PBE predicts that Ti3PdO in Pm-3m has a largest local moment of 0.15 μB, a volume magnetization μ0M of 0.13 T, an absolute value of the spin polarization at EF of 42 % and a ferromagnetic stabilization energy relative to the lowest competing magnetic order of 3 meV per magnetic atom.
r²SCAN predicts that Rb2NaFe2S4 in C2/m has a largest local moment of 3.37 μB, a volume magnetization μ0M of 0.00 T and a ferromagnetic stabilization energy relative to the lowest competing magnetic order of -200 meV per magnetic atom.
r²SCAN gives NiTi3S6 in R-3 a largest local moment of 0.94 μB, a volume magnetization μ0M of 0.02 T, an absolute value of the spin polarization at EF of 57 % and a ferromagnetic stabilization energy relative to the lowest competing magnetic order of 14 meV per magnetic atom.
r²SCAN+rVV10 predicts that Li2Fe5S8 in P-4 has a largest local moment of 3.39 μB and a volume magnetization μ0M of 0.16 T.
r²SCAN+U gives Li3MnTaO5 in P-1 a largest local moment of 4.17 μB, a volume magnetization μ0M of 0.00 T and a ferromagnetic stabilization energy relative to the lowest competing magnetic order of -18.6 meV per magnetic atom.
r²SCAN gives GdPtAl3 in I4mm (remark: the magnetic order is undecided) a largest local moment of 7.12 μB, a volume magnetization μ0M of 0.88 T, an absolute value of the spin polarization at EF of 10 % and a ferromagnetic stabilization energy relative to the lowest competing magnetic order of 0.0 meV per magnetic atom.
r²SCAN gives Na3Fe4Sb4 in I4mm a largest local moment of 3.02 μB, a volume magnetization μ0M of 0.00 T, an absolute value of the spin polarization at EF of 0.0 % and a ferromagnetic stabilization energy relative to the lowest competing magnetic order of -158 meV per magnetic atom.
r²SCAN+U gives Sr3MnSnO7 in I4mm a largest local moment of 2.58 μB, a volume magnetization μ0M of 0.00 T and a ferromagnetic stabilization energy relative to the lowest competing magnetic order of -17 meV per magnetic atom.